Calculated properties

## tetragonal AlTl2F5 (P4/mmm, tetragonal)
DFT-r2SCAN results
ρ: 6.06 g/cm^3
ΔE vs. competing phases: 12 meV/atom
energy of cohesion: 4.44 eV/atom

## monoclinic MnCoPN3 (Cc, monoclinic)
r2SCAN+rVV10 results
ρ: 5.01 g/cm^3
ΔE vs. competing phases: 23 meV/atom
energy of cohesion: 4.90 eV/atom